{"formula": "Sc3P2", "sg": "P4/m", "xc": "r2SCAN meta-GGA", "density of states within about 0.4 eV of the Fermi level [states/eV per atom]": 0.773}